Computed values

With r²SCAN, we obtain for β-cesium lead tribromide (-2% uniaxial strain parallel to [100]) a strain-induced change in total energy of 0.793 meV/atom and a uniaxial stress (tension positive) of -0.289 GPa.
With GGA-PBEsol, we obtain for Cu7Cd (space group Fm-3m) (at a pressure of 5 GPa) an average DOS within approximately ±0.2 eV of the Fermi level of 0.306 states/eV per atom.
With HSE, we obtain for Hf2FePtSb2 (space group I-42d) (remark: doubtful: the k-points may have missed a band edge, or a crossing of bands) a conduction-band effective mass of 1.09 m_0.
With r²SCAN, we obtain for AlInTe3 (space group R3m) (remark: doubtful: it includes the strain energy of another functional's geometry) an E_form of -0.4 eV atom⁻¹.
With r²SCAN, we obtain for Mg3LuTe4 (space group Cmmm) an average DOS within approximately ±0.2 eV of the Fermi level of 0.357 states/eV per atom.
Calculations on Rb3SbF6 (space group R3) (+1% biaxial strain in the (0001) plane) with PBEsol+D3(BJ) yield a theoretical E_gap of 4.5 eV.
Calculations on α-tetrathiafulvalene (C6H4S4) (space group P21/c) with rVV10 (remark: doubtful) yield a conduction-band effective mass of 1.46 m_0.
With HSE06+D3, we obtain for C14H12F4Br2N2 (space group P2_1/c) (remark: doubtful: two programs disagree under rVV10) an orientationally averaged effective hole mass (harmonic average) of 3.925 m_0.
With GGA-PBEsol, we obtain for MnAg4Sn (space group R3m) an E_form of 0.2 eV atom⁻¹.
Calculations on V3CoGaTe8 (space group R3m) with HSE yield a theoretical E_gap of 0.0 eV.
Calculations on Mg2Cd3SeTe4 (space group Cm) with GGA-PBEsol yield an orientationally averaged effective hole mass (harmonic average) of 0.261 m_0.
With PET-MAD-S 1.6 (machine-learned potential), we obtain for TaIr2 (space group P6_422) a single-crystal elastic constant C11 of 324.1 GPa, a single-crystal elastic constant C12 of 266.8 GPa, a single-crystal elastic constant C13 of 174.8 GPa, a single-crystal elastic constant C33 of 489.9 GPa and a single-crystal elastic constant C44 of -184.8 GPa.
Calculations on AuCuGaAl (space group F-43m) with PET-OMat-S (machine-learned potential) (remark: without LO-TO splitting) yield a highest-frequency Γ mode without LO–TO splitting of 191 cm-1.
With PBEsol+DMFT, we obtain for Ba2MnPtN (space group P4/mmm) (at a pressure of 4 GPa) a long-time d-shell moment in the paramagnet (maximum over sites) of 4.101 μ_B and a largest equal-time local magnetic moment of any d shell of 4.197 μ_B.
With HSEsol, we obtain for Fe3Co4Pd3 (space group P3m1) a magnetic moment per atom of 1.8 μB per atom.
With r²SCAN, we obtain for Mg2PAs3 (space group Cmc2_1) a volume of 24 Å^3/atom.